TiAuIn2 [P4/mmm], -3.6% uniaxial strain along [001] | HSE12s+SOC (remark: without LO-TO splitting) | highest optical phonon frequency at Γ 243 cm-1
Li2CdPbBr6 [R3] | PBEsol | total (electronic + ionic) dielectric constant 13.4
SrHgSi [P6_3/mmc], +2.4% uniaxial strain along [0001], other dimensions held | SOGGA | minimum optical phonon frequency ω_min at the Γ point (imaginary modes negative) 48.86 cm-1
CaSbO2Cl [P2_1/m], +1% biaxial strain in the (001) plane | G0W0+BSE | Eb^exc of the direct-exciton ground state 0.820 eV | optical gap (lowest bright exciton) 5.254 eV | n at 589 nm including e–h interaction 2.020
1T-HfS2 [P-3m1], +1.5% uniaxial strain along [11-20] | HSE06+D3(BJ) | calculated band gap 1.85 eV; vs expt.: HfS2 (P-3m1): band gap 1.96 eV (n-type)
MgGa2PbN4 [I-42m] | LDA | calculated minimum direct energy gap 0.680 eV
Sn2AsS [R-3m], -2.4% uniaxial strain along [11-20] | PBEsol | DOS within ~0.2 eV of EF 0.505 states/eV per atom | Fermi velocity averaged over the Fermi surface 6.879 10⁵ m/s | applied uniaxial stress (σ > 0 for tension) -1.191 GPa
ordered Ni2Ge0.5Si0.5 [P4mm] | LDA | average volume per atom 11.3 A^3/atom
mercury(II) cyanamide [P2_1/c], -1.5% biaxial strain in the (010) plane | HSE06 | calculated band gap 3.15 eV
RbTlCuAuI4 [C2], -1% uniaxial strain along [100] | rev-vdW-DF2 | calculated minimum direct energy gap 2.104 eV
TaMoGa [I4mm] | r2SCAN | DOS within ~0.2 eV of EF 0.310 states/eV per atom | Fermi velocity averaged over the Fermi surface 3.717 10⁵ m/s | direction-averaged Drude plasma frequency 2.861 eV | in-plane Drude plasma frequency 2.670 eV | c-axis Drude plasma frequency 3.209 eV | orientation-averaged ρλ product 27.01 10⁻¹⁶ Ω m²
KLiZrF6 [P312] | PET-MAD-S 1.6 (machine-learned potential) | bulk modulus 30 GPa
VP4 [C2/m] | rSCAN | DOS within ~0.2 eV of EF 0.387 states/eV per atom
Nb2AuC [P63/mmc] | r2SCAN | intrinsic resistivity at 300 K 20.5 μΩ·cm
CdInGaSnAs4 [I-4] | HSE06 | conduction-band effective mass 0.03 mₑ
Ga4BP4Sb [R3m], at 3 GPa | optPBE-vdW | average volume per atom 20.1 A^3/atom
Ti3Mo2Cu [P4/mmm] | OFR2 | average volume per atom 15.1 A^3/atom
CuHf3N4 [Pm-3m] | r2SCAN | heat of formation -1.43 eV atom⁻¹
ordered Ba0.5Ca0.5Pd2Zn2 [Cmmm] | PBEsol | average distance d_avg from Ba to the 16 nearest atoms 3.366 Å
wurtzite beryllia, +2% biaxial strain in the (10-10) plane | PBEsol | ΔE vs. the undeformed cell 7.804 meV per atom | average of the two in-plane principal stresses (tension taken as positive) 9.221 GPa
RbF2 [I4/mmm], +2% uniaxial strain along [100] | r2SCAN | minimum optical phonon frequency ω_min at the Γ point (imaginary modes negative) 92.05 cm-1
NaYIn2Br6 [R3] | r²SCAN+rVV10+SOC | calculated band gap 3.46 eV
barium tellurite [P2_1/m] | HSE06+BSE | Eb^exc of the direct-exciton ground state 0.737 eV | optical gap (lowest bright exciton) 3.202 eV | n at 589 nm including e–h interaction 2.145
GaBr2I [P6_3/mmc], -1% biaxial strain in the (11-20) plane | WC | average volume per atom 39.5 A^3/atom
Rb5NaH6 [P-62m] | PBEsol | total (electronic + ionic) dielectric constant 15.2
tetragonal zirconium oxide | PBEsol | Hill shear modulus 76.92 GPa | Hill Young's modulus EH 203.4 GPa | elastic stiffness coefficient c11 372.5 GPa | elastic stiffness coefficient c12 223.3 GPa | elastic stiffness coefficient c13 65.50 GPa | elastic stiffness coefficient c33 312.1 GPa; vs expt.: Young's modulus 200 GPa (tetragonal (Y-TZP), ceramic, yttria-stabilised); ZrO2 (baddeleyite, P21/c): shear modulus 97 GPa
ordered Hf0.5Ti0.5SnC2 [P3m1] | PBEsol | direction-averaged hole mass mh (harmonic mean) 0.502 mₑ | Hill shear modulus 56.95 GPa | Hill Young's modulus EH 151.3 GPa | elastic stiffness coefficient c11 251.6 GPa | elastic stiffness coefficient c12 111.5 GPa
ZrPtSTeSe2 [Cm] | PBEsol (remark: doubtful: it includes the strain energy of another functional's geometry) | formation energy referenced to the Pm phases of ZrPtSSe3 and ZrPtSTe3 19.33 meV per atom
BaCu2Se2 [P-3m1], on the lattice of SrCu2Se2 | HISS+SOC | minimum optical phonon frequency ω_min at the Γ point (imaginary modes negative) 54.30 cm-1
SnPb3S3Se [R3m] | PET-MAD-S 1.6 (machine-learned potential) (remark: without LO-TO splitting) | highest optical phonon frequency at Γ 238 cm-1
Y6Co4NiPd [I4/mmm], -2.4% uniaxial strain along [100] | HISS | average volume per atom 20.7 A^3/atom
BaPtGa [P6_3/mmc], on the lattice of SrPtGa | PBEsol+SOC | calculated band gap 0.00 eV